First-principles data

an O vacancy near the interface of orthorhombic HfO2(100) on amorphous SiO2, 0.3 Å into the orthorhombic HfO2 from interface 1, total charge 0, reaction: the O vacancy + H2 → 2 H on its cations / RPBE (remark: one path at one site in one model; the bonds that change differ from those named; not checked against measurements) / ΔE_IS vs. neutral site + H2(g) 0.47 eV / energy of the transition state with respect to the neutral site plus free H2 2.07 eV / FS energy referenced to the separated reactants, neutral site and gas-phase H2 0.25 eV
O vacancy (V_O) near the interface in Al-doped HfO2 on SiO2 on Si(001), 0.2 Å into the amorphous HfO2 from interface 3, the second interface of SiO2 with HfO2, total charge 0, reaction: the O vacancy + H2 → 2 H on its cations / HSE06 hybrid DFT (remark: one path at one site in one model; not checked against measurements) / ΔE_IS vs. neutral site + H2(g) 0.03 eV / energy of the transition state with respect to the neutral site plus free H2 0.41 eV / FS energy referenced to the separated reactants, neutral site and gas-phase H2 0.07 eV
O vacancy near the interface of SiO2 on the polar faces of GaN, 1.2 Å into the amorphous SiO2 from interface 1, the Ga face, (0001), of GaN against SiO2, total charge 0, reaction: the O vacancy + H2 → 2 H on its cations / RPBE (remark: one path at one site in one model; not checked against measurements) / ΔE_IS vs. neutral site + H2(g) 0.19 eV / FS energy referenced to the separated reactants, neutral site and gas-phase H2 -0.17 eV